compound	space group	case	theory	computed bandgap energy [eV]
Al2NP	#160	(0001)-plane biaxial strain: -4.5%	DFT-LDA	0.0